Calculated properties

delafossite copper indium oxide (R$\bar{3}$m, #166), (0001) in-plane biaxial strain of +2.25%, no out-of-plane cell relaxation; PBE (remark: doubtful: the gap is so narrow that the bands may be crossed or inverted); calculated E$_{gap}$ 0.12 eV
BiWVO6 (C2/m); PBE+U; enthalpy of formation -2.07 eV atom⁻¹